## trigonal Ga3AsSb2 (space group P3m1), point defect Sn_Sb (site 1 of 2), +3% (0001) biaxial strain ({111} of the parent cubic lattice), 1 out of 8 replaced
PBE+D3(BJ) results
remark: doubtful: it includes the strain energy of another functional's geometry
substitution energy: 0.6 eV

## orthorhombic LaSb2(110) surface (space group Cmce), film 8.9 angstroms in thickness
WC results
computed band gap: 0.0 eV
lab value: bulk LaSb2 (Cmce): band gap 0 eV (a metal, no gap)

## In2Ga2P3As (space group R3m), (11-20) surface, 4.1 Å film
PBE results
ionization potential: 5.4 eV

## orthorhombic CoNi4AlSi4 (space group Cmmm)
PBEsol results
density of states within about 0.4 eV of the Fermi level: 0.368 states/eV per atom

## rhombohedral CdSnS2 (space group R3m), two-dimensional structure, 1 ML
PBE+D3 results
remark: doubtful
ionization potential: 5.3 eV

## rhombohedral Mg5Au(10-10) surface (space group R32), film 4.6 angstroms in thickness
r²SCAN results
computed band gap: 0.0 eV

## monoclinic Zn2Ge2As3P (space group C2)
HSEsol results
computed band gap: 1.0 eV

## tetragonal SiS2(110) surface, film 17.1 angstroms in thickness
SevenNet-0 (machine-learned potential) results
surface energy: 0.5 J/m²